Computed values

r2SCAN meta-GGA gives BaCrF₆ in R-3m, rhombohedral a maximum local spin moment of 1.782 μB.